Computed values

compound	space group	functional	shear modulus (Hill average) [GPa]	Young's modulus (Hill average) [GPa]	elastic constant C11 [GPa]	elastic constant C12 [GPa]	elastic constant C13 [GPa]
Li<sub>2</sub>NaInCl<sub>6</sub>	R3	DFT (PBEsol)	11.96	31.20	43.42	19.91	16.88